O-site F in amorphous In-Zn mixed oxide ([In]:[Zn] = 5:1), on a host O site, original nearest neighbours Zn (1.86 Å), Zn (1.98 Å) and In (2.04 Å)
functional: HISS
remark: a learned potential made the glass; not checked against measurements; one site in one model; the ion has left its site, so it's more like an interstitial near a neutral vacancy; includes a lasting rearrangement of the glass
(-/+) level's depth below the conduction band minimum: -0.47 eV